Calculated properties

crystal & system & theory & remark & result \\
\hline
thermal ALD of TiSi on Si-terminated TiSi(210) (axes b < c < a) from Ti(CH3)2Cp2, then SiH3N(CH3)2 & doses: 10 Pa for 2 s then 100 Pa for 10 s, with 5 s purges & a mean-field microkinetic model on optB88-vdW//rev-vdW-DF2 (worse than guessing on published processes) & this model missed its lab check; growth from the precursor alone may be false; the model has no sink for the precursor's carbon, so any that stays limits growth; no growth of TiSi, with solid C favoured; that may be false, as this functional puts deposition too far uphill & net Si GPC at 300 °C 0.00 atoms/nm²; net Ti GPC at 300 °C 0.00 atoms/nm²; net Si GPC at 400 °C 0.018 atoms/nm²; net Ti GPC at 400 °C 0.0093 atoms/nm² \\
one ruthenium adatom on a 1×1 commensurate copper overlayer two atomic layers thick on Pt(111) & - & r2SCAN+rVV10 & this method missed its lab check on metal adatoms; the adatom is metastable, as it's lower once it enters or rearranges the surface; the adatom is partly embedded, or the surface buckles under it; functionals disagree on its spin; the slab's magnetism may be an artefact; the added element's arrangement is assumed & energy change on adsorbing an isolated atom on the surface (negative if bound) -4.273 eV \\